Simulation summary

Calculations on rhombohedral LiCdTeI [R3m] with LDA yield a hole effective mass mh* harmonically averaged over directions of 0.271 m0, a Hill-averaged shear modulus GH of 7.67 GPa, a polycrystalline Young's modulus (Hill) of 21.15 GPa, an elastic tensor component C11 of 48.83 GPa and an elastic tensor component C12 of 29.79 GPa. Calculations on monoclinic RbKCaSnO4 [P2/m] ((001) biaxial strain, ε = -3%) with HSE06 yield a calculated band-gap energy of 4.0 eV. Calculations on ZnCdSi2As4 [I-4] with PET-MAD-S 1.6+D3(BJ) (machine-learned potential) yield a formation energy of -0.2 eV atom⁻¹. With LDA, we obtain for trigonal Be8SeO7 [P3m1] a hole effective mass mh* harmonically averaged over directions of 0.758 m0. With r2SCAN, we obtain for NaLiGeF6 [P312] an electron band mass of 0.70 m0. With r2SCAN, we obtain for tetragonal gallium tin bismuth selenide Ga4SnBi2Se [I-42m] a formation energy of -0.1 eV atom⁻¹. With SCAN, we obtain for tetragonal lanthanum iridium aluminum boride LaIr2Al2B [P4/mmm] a mean density of states in a window of roughly ±0.2 eV centred on EF of 0.610 states/eV per atom. Calculations on tetragonal CsKRb2Mg4P4 [I4mm] with AM05 yield a formation energy of -0.6 eV atom⁻¹. Calculations on tetragonal beryllium telluride BeTe [P42/mnm] with HSE06 yield a calculated lowest direct bandgap of 2.955 eV. In the lab, BeTe (F-43m) shows a smallest direct gap of 4.1 eV (298 K). Calculations on orthorhombic intermetallic NbRuMo4 [Cmmm] with PBEsol (remark: without LO-TO splitting) yield a highest phonon wavenumber at q = 0 (without LO–TO splitting) of 259 cm^-1. Calculations on monoclinic AgCuGa2S2Te2 [C2] with optB88-vdW+U yield an electron band mass of 0.09 m0. Calculations on cubic indium copper bismuth antimonide In4Cu4BiSb3 [P-43m] with PBEsol yield a formation energy of 0.1 eV atom⁻¹. With LDA, we obtain for trigonal CdHg2SeTe2 [P3m1] a formation energy of -0.2 eV atom⁻¹. Calculations on tetragonal strontium magnesium arsenide SrMg2As2 [I4/mmm] with HSE06 yield a cell volume per atom of 24 Å^3/atom. With PET-OMat-S+D3(BJ) (machine-learned potential), we obtain for rhombohedral Mg2Cd3S3Te2 [R3m] (-1.6% strain applied along the [11-20] axis) a min. optical phonon freq. at Γ (imag. as negative) of 18.42 cm^-1. With PET-OMat-S (machine-learned potential), we obtain for monoclinic strontium lead selenide SrPb5Se6 [C2/m] a Hill-averaged shear modulus GH of 23.87 GPa, a polycrystalline Young's modulus (Hill) of 61.16 GPa, a Voigt-Reuss-Hill Poisson ratio ν_VRH of 0.281, an aggregate compressional wave velocity VP of 3.276 km s⁻¹, a transverse wave speed cT in a polycrystalline solid of 1.808 km s⁻¹ and a θD^el of 192.4 K.